DFT results

Crystal, Space group, System, Functional, Remark, Result
hydroxylated (010) face of beta-Ga2O3 bearing 5.8 terminal and 5.8 bridging OH groups per square nanometer, -, "O atom (in CH3O; bonded to C, and to Ga of the surface; accepting an H bond from O) of the adsorbed product of the step OH* + MeOH → OMe* + H2O, coverage 0.73 per nm²", r2SCAN ΔSCF on r2SCAN+rVV10 geometries, not checked against measurements; the product may have lower forms, O 1s BE shift from O bonded to H and C in methanol vapor -2.90 eV; initial-state part of the O 1s shift (relative to O bonded to H and C in gaseous MeOH) -0.31 eV; final-state (screening) part of the O 1s shift (relative to O bonded to H and C in gaseous MeOH) -2.59 eV
a-In-Zn-O (cation ratio In:Zn = 1:5), -, "O atom (neighbours Zn at 1.88 Å (which has 3 O), Zn at 1.90 Å (4 O), Zn at 1.92 Å (4 O); 3.35 Å from the defect) at an O vacancy (charge 0; the missing O was bonded to 4 Zn; nearest metals Zn at 1.6 Å, Zn at 1.7 Å, Zn at 1.8 Å, Zn at 2.0 Å and Zn at 3.4 Å)", LAK ΔSCF on r2SCAN geometries, not checked against measurements; a learned potential made the glass, O 1s core-level binding energy shift relative to the O average in the defect-free film -0.54 eV
a-In-Zn-O (cation ratio In:Zn = 1:2), -, O atom (of those within 4 Å) whose 1s level changes most at an O vacancy (charge +2), HSE06 ΔSCF on r2SCAN geometries, "not checked against measurements; a learned potential made the glass; without the cell's charged background, about 0.2 eV higher per unit of positive charge; some sites aren't minima in HSE06; some sites include a lasting rearrangement of the glass", mean O 1s core-level binding-energy shift over the 5 sites bonded to 4 Zn (relative to the O mean in the defect-free film) 0.55 eV
bare GaAs (110) substrate, -, "O atom (bonded to 3 Ga of the surface) of reacted N2O (split into N2 (with no bond to the surface) and O (on Ga)), coverage 0.74 per nm²", HSE06 ΔSCF on r2SCAN+rVV10 geometries, not checked against measurements; other products may be lower, "EB(O 1s) − EB(O 1s, O bonded to N in N2O gas) -6.67 eV"
a-In–Ga–Zn–O with cation ratio In:Ga:Zn = 1:1:4, -, "O atom (of a hydroxyl; neighbours Zn at 2.05 Å (which has 4 O), Zn at 2.08 Å (4 O), In at 2.48 Å (5 O); H at 0.968 Å; 0.97 Å from the defect) at an O vacancy holding two H (charge +2; as one H on metal and a hydroxyl; the missing O was bonded to 1 In, 1 Ga and 2 Zn; nearest metals Ga at 1.9 Å, Zn at 2.0 Å, In at 2.6 Å, Ga at 3.3 Å and Zn at 3.5 Å)", r2SCAN ΔSCF, "a learned potential made the glass; the structure isn't a minimum in HSE06; without the cell's charged background, about 0.2 eV higher per unit of positive charge", O 1s core-level binding energy shift relative to the O average in the defect-free film 1.93 eV
monoclinic HfO2(001) film on an amorphous SiO2 substrate, -, O atom (bonded to 4 Hf at 2.14 to 2.27 Å; 2.4 Å from the defect's centre; 5.1 Å into the monoclinic HfO2 from the interface) at an O vacancy (charge 0; 5.9 Å into the monoclinic HfO2 from the interface) in a stack, PBEsol ΔSCF on HSE06 geometries, atoms' shifts narrowly missed their lab check; one small model of the interface, "O 1s BE shift vs. the mean BE inside defect-free m-HfO2 0.37 eV; initial-state O 1s binding-energy shift with respect to the mean peak position inside the monoclinic HfO2 without the defect 0.45 eV; core-hole screening contribution to the O 1s binding energy shift, referenced to the average over interior sites of defect-free m-HfO2 -0.08 eV"
a-Al2O3/a-In3GaZn2O8 stack, -, "O atom (bonded to 1 H at 0.98 Å, 1 Ga at 1.97 Å, 1 Zn at 2.02 Å and 1 In at 2.42 Å; bonded to the added H; 1.6 Å into the amorphous In3GaZn2O8 from the interface) at an In vacancy with added H (charge +1; spin moment 1 μB; 1.6 Å into the amorphous In3GaZn2O8 from the interface) in a stack", r2SCAN ΔSCF on HSE06 geometries, atoms' shifts narrowly missed their lab check; one small model of the interface; the mean of any spin-split line; the passivant doesn't stay bonded at the defect, O 1s core-level shift (CLS) referenced to the same atom in the defect-free cell 2.32 eV
amorphous In-Ga-Zn oxide (In:Ga:Zn = 2:1:2), -, "O atom (neighbours Zn at 1.97 Å (which has 4 O), In at 2.05 Å (4 O), In at 2.17 Å (6 O), Zn at 2.44 Å (5 O); 2.22 Å from the defect) at an O vacancy (charge +2; the missing O was bonded to 2 In, 1 Ga and 1 Zn; nearest metals Zn at 2.0 Å, Ga at 2.5 Å, In at 2.6 Å, In at 2.7 Å and Ga at 2.8 Å)", r2SCAN ΔSCF, "not checked against measurements; a learned potential made the glass; without the cell's charged background, about 0.2 eV higher per unit of positive charge", O 1s core-level binding energy shift relative to the O average in the defect-free film -0.02 eV
bare Si(111) reconstructed 2×2 with adatoms and rest atoms, -, "O atom (bonded to H and C; donating an H bond to O) of intact adsorbed acetylacetone (enol), coverage 0.65 per nm²", HSE06 ΔSCF on r2SCAN+rVV10 geometries, "not checked against measurements; the real surface's full reconstruction is left out; at best metastable, as a reacted form is lower", ΔBE of O 1s with respect to O bonded to H and C in isolated gas-phase acetylacetone -1.89 eV
amorphous Al2O3 sandwiched between TaN(001) electrodes, -, O atom (bonded to 3 Al at 1.74 to 1.90 Å; 3.6 Å into the amorphous Al2O3 from the electrode's outer plane) in a stack, LAK ΔSCF on r2SCAN geometries, "atoms' shifts narrowly missed their lab check; one small model of the interface; the stack has a lower, rebuilt form; the shift's zero is unsure by a few tenths of an eV", O 1s XPS chemical shift referenced to the average binding energy of amorphous Al2O3 sites 3 to 5.5 Å from the metal -0.43 eV
hexagonal La2O3, P-3m1, "aluminum–hafnium complex (Al_La–Hf_La), charge +1, atom: O with 1 Al at 1.80 Å, 1 Hf at 2.12 Å and 2 La at 2.48 to 2.49 Å, 1.8 Å from the defect", PBEsol ΔSCF on r2SCAN geometries, such values missed their lab check, O 1s BE shift referenced to the same crystallographic site in the pristine host 0.83 eV; O 1s core-level binding energy shift relative to the average over O sites in the perfect crystal 0.96 eV
"Si0.5Ge0.5(100), with OH on each dimer's Si and H on its Ge, on alternate sides of the row", -, "O atom (bonded to Ru, and to Si of the surface; one of 2 alike) of intact adsorbed RuO4, coverage 0.82 per nm²", HSE06 ΔSCF on r2SCAN+rVV10 geometries, "not checked against measurements; one random arrangement of the alloy; at best metastable, as a reacted form is lower; a bond of the surface opens; less sure, as electrons probably drifted into a level that the hole pulls down", "EB(O 1s) − EB(O 1s, O bonded to Ru in RuO4 gas) -4.39 eV"
HfZrO4, Pc, "W on Hf's site next to Y on Hf's site, polar orthorhombic phase, Hf and Zr in alternate (001) planes, charge +1, atom: O with 1 W at 1.82 Å, 1 Zr at 2.36 Å and 1 Y at 2.40 Å, 1.8 Å from the defect", HSE06 ΔSCF on r2SCAN geometries, such values missed their lab check, O 1s BE shift referenced to the same crystallographic site in the pristine host 1.22 eV; O 1s core-level binding energy shift relative to the average over O sites in the perfect crystal 0.98 eV
amorphous Ga-Zn oxide (Ga:Zn = 1:2), -, "O atom (of a hydroxyl; neighbours Zn at 1.94 Å (which has 4 O), Zn at 2.11 Å (4 O); H at 0.974 Å; 0.97 Å from the defect) at interstitial H (charge -1; as a hydroxyl; nearest metals Zn at 2.4 Å, Ga at 2.6 Å, Zn at 2.6 Å, Ga at 2.6 Å and Zn at 3.0 Å)", LAK ΔSCF on r2SCAN geometries, "a learned potential made the glass; metals trap two of the electrons, and in HSE06 such forms are almost never as stable as charge +1; without the cell's charged background, about 0.2 eV higher per unit of positive charge", O 1s core-level binding energy shift relative to the O average in the defect-free film 0.16 eV
a-In-Zn-O (cation ratio In:Zn = 5:1), -, "O atom (neighbours In at 2.03 Å (which has 5 O), In at 2.06 Å (5 O), In at 2.12 Å (5 O)), defect-free, quenched sample 5", r2SCAN ΔSCF, not checked against measurements; a learned potential made the glass, O 1s core-level binding energy shift relative to the O average in the defect-free film -0.04 eV
fluorinated hexagonal (wurtzite) ZnO(10-10) with a surface F density of 11.9 nm⁻², -, "O atom (in C5HF6O2; bonded to C, and to Zn of the surface) of reacted hexafluoroacetylacetone (enol) (split into C5HF6O2 (on Zn) and H (on O)), coverage 0.75 per nm²", r2SCAN ΔSCF on r2SCAN+rVV10 geometries, "not checked against measurements; the surface is metastable, as it has a lower form; other products may be lower", "O 1s CLBE shift referenced to the O bonded to C in the free Hhfac molecule -0.63 eV; initial-state part of the O 1s shift (relative to O bonded to C in gaseous Hhfac) 0.71 eV; core-hole screening contribution to the O 1s shift relative to O bonded to C in gaseous 1,1,1,5,5,5-hexafluoropentane-2,4-dione -1.34 eV"
Al2O3 film on the As-terminated In0.5Ga0.5As(001) substrate, -, O atom (bonded to 3 Al at 1.75 to 1.82 Å; 3.4 Å from the defect's centre; 2.1 Å into the amorphous Al2O3 from the interface) at interstitial H (charge +1; 0.3 Å into the amorphous Al2O3 from the interface) in a stack, PBEsol ΔSCF on HSE06 geometries, atoms' shifts narrowly missed their lab check; one small model of the interface; the alloy is an ordered stand-in; includes a wider rearrangement of the stack, O 1s core-level shift (CLS) referenced to the same atom in the defect-free cell 0.66 eV; initial-state O 1s binding energy shift relative to the same atom in the defect-free structure 0.72 eV; final-state relaxation contribution to the O 1s BE shift vs. the same atom with no defect -0.06 eV
a-Al2O3/a-InGaZn4O7 stack, -, "O atom (bonded to 1 O at 1.45 Å, 1 Zn at 2.06 Å and 2 In at 2.24 to 2.27 Å; 3.5 Å from the defect's centre; 5.2 Å into the amorphous InGaZn4O7 from the interface) at interstitial O (charge 0; 2.5 Å into the amorphous InGaZn4O7 from the interface) in a stack", HSE06 ΔSCF, atoms' shifts narrowly missed their lab check; one small model of the interface; includes a wider rearrangement of the stack; atoms move off their sites, O 1s core-level shift (CLS) referenced to the same atom in the defect-free cell 3.00 eV
a-HfO2/a-InGaZn4O7 stack, -, "O atom (bonded to 2 Zn at 2.04 to 2.12 Å, 1 Hf at 2.06 Å and 1 In at 2.34 Å; 2.3 Å from the defect's centre; 1.0 Å into the amorphous InGaZn4O7 from the interface) at an O vacancy (charge 0; 0.6 Å into the amorphous InGaZn4O7 from the interface) in a stack", r2SCAN ΔSCF on HSE06 geometries, atoms' shifts narrowly missed their lab check; one small model of the interface, O 1s core-level shift (CLS) referenced to the same atom in the defect-free cell 0.32 eV
HfO2/SiO2 gate stack on Si0.75Ge0.25(001) biaxially strained to Si, -, O atom (bonded to 2 Si at 1.62 to 1.66 Å with an angle of 137°; 3.0 Å from the defect's centre; 0.8 Å into the amorphous SiO2 from the Si0.75Ge0.25/SiO2 interface at the channel's lower face) at a Si dangling bond (backed by two Ge and one O) with added OH (charge 0; 0.4 Å into the amorphous SiO2 from the Si0.75Ge0.25/SiO2 interface at the channel's lower face) in a stack, r2SCAN ΔSCF on HSE06 geometries, atoms' shifts narrowly missed their lab check; one small model of the interface; the alloy is an ordered stand-in, O 1s core-level shift (CLS) referenced to the same atom in the defect-free cell 0.23 eV
amorphous In-Ga-Zn oxide (In:Ga:Zn = 1:4:1), -, "O atom (neighbours Zn at 1.93 Å (which has 5 O), Zn at 1.95 Å (4 O), Ga at 2.05 Å (5 O), In at 2.47 Å (4 O); 3.47 Å from the defect) at an O vacancy (charge 0; the missing O was bonded to 1 In, 1 Ga and 1 Zn; nearest metals Ga at 1.5 Å, In at 1.8 Å, Zn at 2.5 Å, Ga at 3.3 Å and Ga at 3.5 Å)", HSE06 ΔSCF on r2SCAN geometries, not checked against measurements; a learned potential made the glass, O 1s core-level binding energy shift relative to the O average in the defect-free film -0.81 eV
"hydroxylated monoclinic HfO2(-111), with 2.3 terminal OH and 2.3 bridging OH per nm²", -, "O atom (in H3OSi; bonded to H and Si, and to Hf of the surface) of the adsorbed product of the step O-SiH2(NHtBu)* + H2O → O-SiH2(OH)* + tBuNH2 (earlier: SiH2(NHtBu)2 binds at O-H and loses NHtBu as tBuNH2), coverage 0.76 per nm²", r2SCAN ΔSCF on r2SCAN+rVV10 geometries, not checked against measurements; the product may have lower forms, "shift in O 1s core ionisation energy relative to oxygen attached to 2 H in H2O gas -1.97 eV; O 1s BE shift, initial-state part (reference: O bonded to 2 H in gas-phase H2O) 0.85 eV; final-state term of ΔBE(O 1s) vs. gas-phase H2O (reference O bonded to 2 H) -2.82 eV"
Cu2O, Pn-3m, "chlorine–vacancy complex (Cl_O–V_Cu), charge 0, atom: O with 3 Cu at 1.81 Å, 1.7 Å from the defect", PBEsol ΔSCF on r2SCAN geometries, such values missed their lab check, O 1s BE shift vs. pristine crystal -1.29 eV
amorphous Ga-Zn oxide (Ga:Zn = 1:1), -, "O atom (neighbours Ga at 1.85 Å (which has 4 O), Ga at 1.87 Å (4 O), Zn at 2.07 Å (5 O); 2.59 Å from the defect) at interstitial H (charge -1; as H on metal; nearest metals Zn at 1.7 Å, Zn at 1.7 Å, Ga at 2.6 Å, Ga at 3.0 Å and Zn at 3.4 Å)", LAK ΔSCF on r2SCAN geometries, "not checked against measurements; a learned potential made the glass; the structure isn't a minimum in HSE06; usually not the lowest form at this charge; without the cell's charged background, about 0.2 eV higher per unit of positive charge", O 1s core-level binding energy shift relative to the O average in the defect-free film 0.05 eV
sandwich of m-phase HfO2(010) between molybdenum (110) slabs (oxygen content raised by 5.6 atoms per nm²), -, O atom (bonded to 3 Hf at 2.07 to 2.13 Å; 2.3 Å from the defect's centre; 3.7 Å into the monoclinic HfO2(010) from the electrode's outer plane) at an O vacancy (1.7 Å into the monoclinic HfO2(010) from the electrode's outer plane) in a stack, r2SCAN ΔSCF, atoms' shifts narrowly missed their lab check; one small model of the interface; the shift's zero is unsure by a few tenths of an eV, O 1s core-level shift relative to the mean binding energy 3 to 5.5 Å from the metal in defect-free monoclinic HfO2(010) -0.14 eV
Al2O3 (amorphous) on In2O3(001) (bixbyite), -, O atom (bonded to 3 Al at 1.73 to 1.94 Å; 2.1 Å from the defect's centre; 2.4 Å into the amorphous Al2O3 from the interface) at an O vacancy (charge +2; 1.9 Å into the amorphous Al2O3 from the interface) in a stack, PBEsol ΔSCF on HSE06 geometries, atoms' shifts narrowly missed their lab check; one small model of the interface; includes a wider rearrangement of the stack, O 1s core-level shift (CLS) referenced to the same atom in the defect-free cell 0.47 eV; initial-state O 1s binding energy shift relative to the same atom in the defect-free structure 0.59 eV; final-state relaxation contribution to the O 1s BE shift vs. the same atom with no defect -0.12 eV
"bare (100) face of diamond, reconstructed 2×1 with symmetric dimers", -, "O atom (bonded to H and C) of intact adsorbed acetic acid, coverage 0.99 per nm²", HSE06 ΔSCF on r2SCAN+rVV10 geometries, "not checked against measurements; a lower magnetic state wasn't used; at best metastable, as a reacted form is lower", O 1s core-level shift with respect to the O atom bound to H and C in gaseous AcOH -2.50 eV
a-In-Ga-O (cation ratio In:Ga = 1:5), -, "O atom (neighbours Ga at 1.89 Å (which has 4 O), Ga at 1.93 Å (5 O), In at 2.25 Å (6 O), Ga at 2.26 Å (5 O)), defect-free, quenched sample 6", r2SCAN ΔSCF, not checked against measurements; a learned potential made the glass, O 1s core-level binding energy shift relative to the O average in the defect-free film 0.40 eV
a-ZrO2/a-Al2O3 stack, -, O atom (bonded to 3 Zr at 2.03 to 2.35 Å; 3.6 Å from the defect's centre; 1.7 Å into the amorphous ZrO2 from the interface) at interstitial H (charge -1; 4.0 Å into the amorphous ZrO2 from the interface) in a stack, PBEsol ΔSCF on HSE06 geometries, atoms' shifts narrowly missed their lab check; one small model of the interface; includes a wider rearrangement of the stack, "O 1s BE shift (reference: mean peak position inside the amorphous ZrO2, defect absent) -0.65 eV; O 1s core-level shift in the initial-state approximation, relative to the average for atoms inside the amorphous ZrO2 in the absence of the defect -0.62 eV; screening contribution to the O 1s binding-energy shift with respect to the average inside the a-ZrO2 without the defect -0.03 eV"
amorphous InGaZnO4 capped with amorphous SiO2 (model no. 2), -, O atom (bonded to 1 Al at 1.76 Å and 2 Zn at 1.91 to 1.95 Å; bonded to the added Al; 5.5 Å into the amorphous InGaZnO4 from the other interface) at Al on Ga's site with added H (charge +1; 6.3 Å into the amorphous InGaZnO4 from the interface) in a stack, r2SCAN ΔSCF on HSE06 geometries, atoms' shifts narrowly missed their lab check; one small model of the interface; includes a wider rearrangement of the stack, "O 1s BE shift (reference: mean peak position inside the amorphous InGaZnO4, defect absent) 0.29 eV"
Ge(001) with an overlayer of GeO2, -, O atom (bonded to 2 Ge at 1.72 to 1.79 Å with an angle of 136°; 4.2 Å from the defect's centre; 1.5 Å into the amorphous GeO2 from the interface) at interstitial H (charge -1; 3.9 Å into the amorphous GeO2 from the interface) in a stack, PBEsol ΔSCF on HSE06 geometries, atoms' shifts narrowly missed their lab check; one small model of the interface; a bond of the stack has broken, O 1s core-level shift (CLS) referenced to the same atom in the defect-free cell -0.29 eV; initial-state O 1s binding energy shift relative to the same atom in the defect-free structure -0.26 eV; final-state relaxation contribution to the O 1s BE shift vs. the same atom with no defect -0.03 eV
crystalline Si(001) with a nitrided SiO2 overlayer, -, added O atom (bonded to 2 Si at 1.62 to 1.64 Å with an angle of 155°; 0.9 Å into the Si from the interface) at a regular Si-Si bond with added O (charge 0; 1.1 Å into the Si from the interface) in a stack, PBEsol ΔSCF on HSE06 geometries, atoms' shifts narrowly missed their lab check; one small model of the interface; includes this model's interface dipole, "O 1s BE shift (reference: mean peak position inside the amorphous SiO2, defect absent) -1.38 eV; O 1s core-level shift in the initial-state approximation, relative to the average for atoms inside the amorphous SiO2 in the absence of the defect -0.11 eV; screening contribution to the O 1s binding-energy shift with respect to the average inside the a-SiO2 without the defect -1.27 eV"